Formula, System, Method, Remark, Result
a free-standing (001) film of 12 cation layers cut from polar orthorhombic (Pca21) Hf0.5Zr0.5O2, "polar axis c, Hf and Zr in alternate planes, with 1 × (OH⁻ added on the positive face and H⁺ added on the negative face) per 26 Å² cell", r2SCAN on r2SCAN+rVV10 geometries, not checked against measurements; sensitive to the arrangement of H, electron potential energy in vacuum outside the positive polar surface minus that outside the negative one 0.60 eV
vacuum-separated ZrO₂ (111) slab containing 8 cation planes and constructed from the non-centrosymmetric orthorhombic structure (space group Pca2_1), "polarization along c, 1 OH⁻ adsorbed on the positive surface and 1 H⁺ on the negative surface per 46 Å² cell", r2SCAN+rVV10, not checked against measurements; sensitive to the arrangement of H, "electron potential energy in vacuum outside the positive polar surface minus that outside the negative one 0.54 eV; ionisation energy change ΔIE from the bare film (bulk band-edge reference, two-face average) -0.76 eV"
"free-standing HfO₂(111) (cubic P4̄3m parent phase, thickness of 5 cation layers)", "at -6% biaxial strain, bare, held to its symmetry", r2SCAN+rVV10, not checked against measurements; keeps its phase only while its symmetry is held, electron potential energy in vacuum outside the positive polar surface minus that outside the negative one -0.32 eV